DFT results

amorphous In-Ga-Zn-O (In:Ga:Zn = 4:1:1), 12 Zn atoms, defect-free, melt-quenched sample 1 by HSE06 on r2SCAN geometries (remark: such values missed their lab check; a learned potential made the glass) → average absolute nuclear quadrupole coupling constant C_Q of ⁶⁷Zn across all sites 23.1 MHz, mean abs(C_Q) of ⁶⁷Zn (9 sites, Zn–O CN = 4) 23.5 MHz
amorphous In-Ga-Zn-O (In:Ga:Zn = 2:1:3), 36 Zn atoms, defect-free, melt-quenched sample 1 by r2SCAN meta-GGA (remark: such values missed their lab check; a learned potential made the glass) → average absolute nuclear quadrupole coupling constant C_Q of ⁶⁷Zn across all sites 23.1 MHz, mean abs(C_Q) of ⁶⁷Zn (30 sites, Zn–O CN = 4) 21.4 MHz, mean abs(C_Q) of ⁶⁷Zn (4 sites, Zn–O CN = 5) 22.3 MHz
amorphous In-Ga-Zn-O (In:Ga:Zn = 2:1:1), 18 Zn atoms, defect-free, melt-quenched sample 4 by r2SCAN meta-GGA (remark: such values missed their lab check; a learned potential made the glass) → average absolute nuclear quadrupole coupling constant C_Q of ⁶⁷Zn across all sites 20.6 MHz, mean abs(C_Q) of ⁶⁷Zn (12 sites, Zn–O CN = 4) 21.4 MHz, mean abs(C_Q) of ⁶⁷Zn (6 sites, Zn–O CN = 5) 19.1 MHz
amorphous In-Ga-Zn-O (In:Ga:Zn = 3:1:2), 24 Zn atoms, defect-free, melt-quenched sample 5 by r2SCAN with semicore states (remark: such values missed their lab check; a learned potential made the glass) → average absolute nuclear quadrupole coupling constant C_Q of ⁶⁷Zn across all sites 20.1 MHz, mean abs(C_Q) of ⁶⁷Zn (20 sites, Zn–O CN = 4) 21.6 MHz, mean abs(C_Q) of ⁶⁷Zn (3 sites, Zn–O CN = 5) 11.8 MHz
amorphous In-Ga-Zn-O (In:Ga:Zn = 1:3:2), 24 Zn atoms, defect-free, melt-quenched sample 4 by HSE06 on r2SCAN geometries (remark: such values missed their lab check; a learned potential made the glass) → average absolute nuclear quadrupole coupling constant C_Q of ⁶⁷Zn across all sites 20.6 MHz, mean abs(C_Q) of ⁶⁷Zn (20 sites, Zn–O CN = 4) 20.9 MHz, mean abs(C_Q) of ⁶⁷Zn (4 sites, Zn–O CN = 5) 18.9 MHz
amorphous In-Ga-Zn-O (In:Ga:Zn = 5:1:6), 36 Zn atoms, defect-free, melt-quenched sample 3 by HSE06 on r2SCAN geometries (remark: such values missed their lab check; a learned potential made the glass) → average absolute nuclear quadrupole coupling constant C_Q of ⁶⁷Zn across all sites 21.1 MHz, mean abs(C_Q) of ⁶⁷Zn (29 sites, Zn–O CN = 4) 20.9 MHz, mean abs(C_Q) of ⁶⁷Zn (7 sites, Zn–O CN = 5) 22.2 MHz
amorphous In-Ga-Zn-O (In:Ga:Zn = 1:1:4), 48 Zn atoms, defect-free, melt-quenched sample 4 by LAK on r2SCAN geometries (remark: such values missed their lab check; a learned potential made the glass) → average absolute nuclear quadrupole coupling constant C_Q of ⁶⁷Zn across all sites 21.8 MHz, mean abs(C_Q) of ⁶⁷Zn (42 sites, Zn–O CN = 4) 21.6 MHz, mean abs(C_Q) of ⁶⁷Zn (6 sites, Zn–O CN = 5) 23.1 MHz
amorphous InGaZnO4 of low density (5.53 g/cm³), 24 Zn atoms, defect-free, quenched sample 6 by LAK on r2SCAN geometries (remark: such values missed their lab check; a learned potential made the glass) → average absolute nuclear quadrupole coupling constant C_Q of ⁶⁷Zn across all sites 23.1 MHz, mean abs(C_Q) of ⁶⁷Zn (20 sites, Zn–O CN = 4) 24.1 MHz, mean abs(C_Q) of ⁶⁷Zn (4 sites, Zn–O CN = 5) 17.6 MHz